First-principles data

Crystal & Space group & Case & Method & Remark & Result \\
\hline
(102) tetragonal SrCoGa₆ surface & P4/mmm & no spin & DFT (r2SCAN) & - & work function Φ 4.11 eV \\
RbAlTi3O8 & Cm & - & DD-r²SCANH with spin-orbit coupling & - & calculated bandgap 4.93 eV \\
rhombohedral Ir₄Sb₃Te₅ & R3 & point defect Hᵢ & DFT (r2SCAN) & - & H–host binding energy for a single guest atom -0.76 eV; relaxation volume Ω_rel of an interstitial hydrogen atom 3.1 Å^3; H-induced change in net cell magnetic moment (one atom added) 0.00 μB \\
Sc4Fe3Co5 & P-6m2 & - & DFT (r2SCAN) & - & root-mean-square Fermi speed ⟨v_F²⟩^(1/2) 2.53 10⁵ m/s; plasma frequency ω_p along a 2.90 eV; Drude plasma frequency for E ∥ b 2.90 eV; plasma frequency for light polarized along c 3.02 eV \\
Li2MgZn5In10Te4Se18 & C2 & - & hybrid DFT (HSE06) & - & calculated smallest direct band-gap energy E_g,dir 1.81 eV \\
(111) cubic Nb₂N₃ surface & Ia3̄ & - & DFT (r2SCAN) & - & work function Φ 4.12 eV \\
tetragonal Rh₅IrAs₃ & I4̄m2 & - & DFT (r2SCAN) & - & net spin moment 0.00 Bohr magnetons per atom \\
tetragonal Ca₃Zn₂Ta₂SiO₁₂ & I4₁/acd & - & DFT (r2SCAN) & - & atomic volume 12.2 A^3/atom \\
(111) cubic Ni₄Zn₃Ge surface & Im3̄m & no spin & DFT (r2SCAN) & - & γ_surf 1.69 J/m² \\
LaHf2NbN4 & R-3m & - & DFT (r2SCAN) & - & calculated bandgap 0.00 eV \\
triclinic Ti₃₅VBeGe₃₅ & P1 & - & DFT (r2SCAN) & - & enthalpy of formation -0.61 eV atom⁻¹ \\
triclinic Ga₂Al₄CrV₄SiO₂₄ & P1 & - & hybrid DFT (HSE06) & - & calculated smallest direct band-gap energy E_g,dir 2.63 eV \\
(101̄) triclinic Li₃Nb₂WO₆ surface & P1̄ & - & DFT (r2SCAN) & may be polar & γ_surf 1.84 J/m² \\
(110) tetragonal CsScTe₂ surface & I4/mcm & - & DFT (r2SCAN) & - & γ_surf 0.14 J/m² \\
rhombohedral WMoO₆ & R3 & - & hybrid DFT (HSE06) & - & calculated smallest direct band-gap energy E_g,dir 3.59 eV \\
orthorhombic YZrNbO₆ & Pban & - & DFT (r2SCAN) & - & enthalpy of formation -3.53 eV atom⁻¹ \\
triclinic CrZr₃₁O₁₅N₃₃ & P1 & - & DFT (r2SCAN) & - & enthalpy of formation -2.30 eV atom⁻¹ \\
hexagonal Al₅C₃N & P6₃/mmc & - & HSE06 with spin-orbit coupling & - & offset of the lowest direct bandgap above the fundamental bandgap (HSE06 hybrid functional with spin–orbit interaction) 0.77 eV; HSE06 band gap reduction due to spin-orbit coupling 0.00 eV \\
monoclinic V₂Ni₄Cu₃ & C2/m & - & DFT (r2SCAN) & - & atomic volume 11.2 A^3/atom \\
Ni2CuAl & Pmma & - & DFT (r2SCAN) & - & atomic volume 11.2 A^3/atom \\
Sr2Pd2Zn & Immm & (001) surface & DFT (r2SCAN) & - & work function Φ 2.26 eV \\
Li2FeCrO4 & Imma & - & r²SCAN+U & - & G-modulus 87 GPa; modulus of elasticity in tension 216 GPa \\
tetragonal WNi₁₃Pd₂Al₄ & P4/m & - & DFT (r2SCAN) & the magnetic order is undecided & net spin moment 0.07 Bohr magnetons per atom \\
trigonal Li₇Zr₄N₇ & P3m1 & - & DFT (r2SCAN) & - & enthalpy of formation -1.21 eV atom⁻¹ \\